First-principles data

Within harmonic transition-state theory on RPBE//rev-vdW-DF2, the reaction SiH3CH3* → SiH2CH3* + H* on Ni-terminated δ-Ni2Si(100) (axes b < a < c) precovered with 2.9 CH2CHCH2 per nm² (surface cell area 1.05 nm²) (remark: the layer rearranges into a higher form than its reference, and a lower one may exist) is found to have a log10 k_fwd (s⁻¹) at 200 °C of 12.6, a log10 k_fwd (s⁻¹) at 300 °C of 12.7, a log10 k_fwd (s⁻¹) at 400 °C of 12.9, a base-10 logarithm of the per-site reverse rate constant in s⁻¹ at 300 °C and unit coverages of 13.1 and a log₁₀ of the reaction probability per gas-surface collision at 300 °C, without blocking by the layer of -2.1.
A P atom (bonded to 3 H, and to Hf of the surface) of intact adsorbed PH3 on fluorinated monoclinic HfO2(001), with 7.6 bridging F per nm² (coverage 0.95 per nm²) was studied in r²SCAN ΔSCF on r²SCAN+rVV10 geometries (remark: not checked against measurements; one of several forms of this termination; the surface is metastable, as it has a lower form), where its P 2p3/2 binding energy shift relative to P bonded to 3 H in gas-phase PH3 equals 0.13 eV, its P 2p3/2 BE shift, initial-state part (reference: P bonded to 3 H in gas-phase PH3) equals 1.64 eV and its screening contribution to the P 2p3/2 binding energy shift with respect to P bound to 3 H atoms in gaseous PH3 equals -1.51 eV.
Within HSE06 on r²SCAN geometries, Ti migration by the vacancy mechanism in Nb2N (P-31m) (on Nb's site, paired with a vacancy of Nb) (remark: not checked against measurements; a hybrid on so coarse a k-mesh is unreliable in a metal; activation energies built on it missed their lab check) is found to have a migration energy in the (001) plane of 3.25 eV.
The Cl_i defect in tetragonal IrO2 (P4_2/mnm, No. 136) (competing low-energy geometry, Cl_O plus the kicked-out O in an off-lattice position, Cl coordination: 3 Ir + 5 O, d(Cl–nearest ideal O site) = 0.38 Å) was studied in r²SCAN (remark: not checked against measurements), where its energy relative to the most stable r2SCAN site (Cl with 3 Ir and 2 O neighbors, host O displaced off the lattice sites) excluding zero-point energy equals 0.09 eV.
Within r²SCAN, Ag substituting for Al at the Σ3 (111)[1-10] symmetric tilt grain boundary in CsCl-type NiAl (most stable site, one solute atom per 0.57 nm²) is found to have a minimum Ag-Ni distance from the solute of 2.68 angstrom, a minimum Ag-Al distance from the solute of 2.88 angstrom, a net atomic charge of the Ag solute (Bader) of -0.35 e and a Voronoi volume of the Ag solute of 14.5 Å^3.
GaAlAs2:Cd (P-4m2, [Cd] = 6.8×10²⁰ cm⁻³, 6.25% of Ga sites) (ordered-alloy model without spin-orbit coupling, periodic arrangement of neutral dopant atoms, undoped bulk r2SCAN cell dimensions) was studied in r²SCAN (remark: the same calculation in HSE06 missed its lab check), where its c-axis optical mass m*_opt (undoped host, rigid bands, same hole concentration) equals 0.482 mₑ and its optical (conductivity) effective mass of holes normal to the c axis (undoped host, RBA, same carrier density) equals 0.485 mₑ.
Within RPBE//r²SCAN+rVV10, the reaction Al* + 3 HCl(g) + NMe3(g) → Al vacancy holding 3 H + AlCl3(NMe3)(g) at a top Al atom (originally bonded to 3 O) on clean (0001)-oriented α-Al2O3 slab (1.37 nm² surface cell) (remark: not checked against measurements) is found to have an overall reaction energy, normalised to the number of atoms removed of -2.53 eV.
Within HSE06, the O interstitial near the SiO2/Si(001) interface (model 3) (6.7 Å into the Si from interface 2, bonded to 2 Si at charge 0) (remark: one site in one model; shallow levels aren't counted) is found to have a stable charge state throughout the Si band gap of 0.00 e.
Within ωB97M-V/SMD//B3LYP-D4, TS2 for aqueous Si–O hydrolysis of Si(OH)2F-OSiH3 (SiO2 cluster model) by H2O (no further explicit waters, etchant at 1 mol/L, associative path; at this point: Si-O breaks and H transfer) is found to have a Si(central)–O(leaving) Wiberg index of 0.40, a charge of the central Si in Knizia's intrinsic atomic orbital scheme of 1.96 e and a partial charge on the leaving oxygen from intrinsic atomic orbital analysis of -0.96 e.
Within optB88-vdW//rev-vdW-DF2, CH3OH* → CH2OH* + H* on acac-precovered Ru(10-15) (1.8 acac/nm²) (1.69 nm² cell, acac: acetylacetonate) (remark: the same calculation in rev-vdW-DF2 missed its lab check on clean surfaces' barriers; any barrier to entering the layer is left out) is found to have an Ea,app (from the gas-phase reactant) of -0.46 eV.
The reaction O-H* + SiH3(NiPr2) → O-SiH3* + HNiPr2 (first ligand exchange) on dried amorphous SiO2, with strained, exposed Si and 1.4 free OH per nm² (1.45 nm² supercell) was studied in HSE06-D3(BJ)//r²SCAN+rVV10 with a ωB97M-V cluster correction (remark: not checked against measurements; one patch of a glass that a learned potential made), where its net energy change from isolated reactants to isolated products equals -0.87 eV, its net energy change for adsorption plus surface reaction, starting from separated reactants and excluding product desorption equals -1.58 eV and its ΔE for desorption of the volatile product equals 0.72 eV.
Within HISS + transition-state theory with a kT/h prefactor, a regular Si-N bond close to the interface between nitrided SiO2 and polar-face 4H-SiC (1.2 Å into the 4H-SiC from interface 2, the C face, (000-1), of 4H-SiC against nitrided SiO2, total charge 0, reaction: among the atoms of Si-N + H2O, a step that breaks O-H and forms N-H and Si-O) (remark: one path at one site in one model; a more direct path may be much lower; not checked against measurements) is found to have a log₁₀ of the forward reaction rate (s⁻¹) including zero-point energy at 125 °C of 7.9, a log₁₀ of the forward reaction rate (s⁻¹) including zero-point energy at 400 °C of 10.2, a log10 of the ZPE-corrected reverse rate constant in s⁻¹ at 125 °C of 8.9 and a log10 of the ZPE-corrected reverse rate constant in s⁻¹ at 400 °C of 10.8.
Within RPBE//rev-vdW-DF2, the reaction Mo((CH3)3CN)2(N(CH3)2)2* → Mo(CH3C(CH2)(CH3)N)((CH3)3CN)(N(CH3)2)2* + H* on Mo(321) precovered with 5.4 Si per nm² (surface cell area 1.67 nm²) is found to have an Ea,app (from the gas-phase reactant) of 1.16 eV.
A surface Al atom (bonded to 3 N; 2.8 Å below the adsorbate-free surface's top heavy atom) beside intact adsorbed BF3 on bare AlN(10-10) (coverage 1.08 per nm²) was studied in r²SCAN ΔSCF on r²SCAN+rVV10 geometries (remark: its lab check passed, but had no case like this; at best metastable, as a reacted form is lower; a bond of the surface opens), where its Al 2p3/2 chemical shift referenced to the substrate's own Al 2p3/2 line equals 1.06 eV, its initial-state term of ΔEB(Al 2p3/2) relative to the substrate line equals 1.06 eV and its final-state term of ΔEB(Al 2p3/2) relative to the substrate peak equals 0.00 eV.
Within r²SCAN, the Mn_Ir + N_i defect complex in cubic Ir (Fm-3m, No. 225) (108-site supercell, pair separation 4.22 Å, 1 common host neighbor, N coordinated by 4 Ir) is found to have a shortest N-Ir interatomic distance of 1.91 angstrom.
Within DD-r²SCAN, the Ge_Hf defect in tetragonal HfSiO4 (I4_1/amd, No. 141) (μ_tot(q = +1) = 1 μB, μ_tot(q = 0) = 0 μB) (remark: such values missed their lab check) is found to have a PL band width W(0 K) for electron capture by the +1 state of 0.63 eV.
The Nb_i defect in orthorhombic TiSi2 (Cmcm, No. 63) was studied in optB86b-vdW on r²SCAN geometries (remark: not checked against measurements; it pushes an atom of Ti off its site), where its solution energy of Nb relative to bulk Nb equals 4.20 eV.
A Cl atom (bonded to Al and 2 Ru of the surface; one of 2 alike) of reacted NbCl5 (split into Cl3Nb (on Al and Ru) and 2 × Cl (on Al and Ru)) on clean RuAl(110) surface (surface coverage 1.00 nm⁻²) was studied in RPBE ΔSCF on r²SCAN+rVV10 geometries (remark: not checked against measurements; other products may be lower), where its ΔEB(Cl 2p3/2) + Φ(adsorbate-free surface), relative to the average over 5 Cl bonded to Nb in gaseous NbCl5 equals -2.28 eV.
Within RPBE//rev-vdW-DF2, Si2H6 adsorbed on the Si-terminated NbSi2(10-12) surface pre-covered by 16.3 F nm⁻² (surface cell area 1.53 nm²) (remark: the same calculation in rev-vdW-DF2 missed its lab check on clean surfaces; the surface itself rearranges; it may split as it lands; an adsorbed state may be short-lived; the layer has a lower arrangement that the search missed; may include a further rebuilding of the surface; it binds differently on the clean surface) is found to have an E_ads − E_ads(clean surface), positive if weaker of 0.32 eV.
The band of the skeletal bend at N bonded to two C and two W (mixed with the rock of CH3 bonded to N; the highest in wavenumber of 3 such; one mode per cell) at the reacting site after the step SiMe3(NMe2) → SiMe3* + NMe2* on bare (110)-oriented W (cell area 1.1 nm²) was studied in r²SCAN+rVV10 (remark: not checked against measurements; the product may have lower forms), where its IIR per cell (E ⊥ surface) equals 0.0 km/mol.
SiGe (F-43m) with V on 3.12% of the Si sites (7.3×10²⁰ cm⁻³) (ordered alloy, periodic array of neutral dopants, at the undoped r2SCAN lattice, no spin-orbit coupling) was studied in HSE06 on r²SCAN geometries (remark: not checked against measurements), where its Fermi level position below the valence band maximum equals 0.184 eV and its E_CBM − EF equals 1.342 eV.
Within HSE06, Br_i diffusion in hexagonal La2O3 (path: the lowest for long-range travel within one plane, charge +1) (remark: not checked against measurements) is found to have a ΔP_min, lowest principal value of the transition-state elastic dipole tensor less the orientational average of the ground-state one (P > 0 for expansion) of -9.7 eV, a ΔP2 (ΔP1 ≤ ΔP2 ≤ ΔP3), principal values of the saddle-point elastic dipole minus the orientation-averaged ground-state dipole, positive = expansive of -4.2 eV and a largest principal value of the saddle-point elastic dipole tensor relative to the orientationally averaged ground-state dipole tensor (positive for lattice expansion) of 2.2 eV.
gaseous Ir(allyl)2 (name: bis(allyl)iridium) was studied in G0W0@ωB97X-D3(BJ)//ωB97X-D3(BJ) (remark: not checked against measurements), where its binding energy of occupied level 7, counted from the highest, with levels of like energy grouped equals 9.1 eV, its binding energy of occupied level 8, counted from the highest, with levels of like energy grouped equals 9.4 eV, its binding energy of occupied level 9, counted from the highest, with levels of like energy grouped equals 10.4 eV, its binding energy of occupied level 10, counted from the highest, with levels of like energy grouped equals 10.5 eV, its binding energy of occupied level 11, counted from the highest, with levels of like energy grouped equals 10.7 eV and its binding energy of occupied level 12, counted from the highest, with levels of like energy grouped equals 12.1 eV.
Within r²SCAN, the Ni_i defect in ceria (CeO2) (remark: a lower state may be missing) is found to have an unpaired-spin count for q = +6 of 0.0, an unpaired-spin count for q = +4 of 0.0, an unpaired-spin count for q = +2 of 2, an unpaired-spin count for q = +1 of 1 and an unpaired-spin count for q = 0 of 0.0.